(benzene)(1,3-cyclohexadiene)ruthenium adsorbed on W(110), with half a layer of O in threefold hollows (2×1), coverage 0.88 per nm², intact; r2SCAN+rVV10 (remark: partly dissociated, with a bond stretched by over 18%; at best metastable, as a reacted form is lower in r2SCAN+rVV10); shortest Ru(adsorbate)-W(surface) bond length: 2.74 angstrom; shortest C(adsorbate)-W(surface) bond length: 2.27 angstrom; shortest Ru(adsorbate)-O(surface) bond length: 2.23 angstrom; shortest H(adsorbate)-W(surface) bond length: 2.21 angstrom; largest Ru-C bond length change, adsorbed minus free molecule: 1.795 angstrom; largest adsorption-induced change in C-C bond length: 0.068 angstrom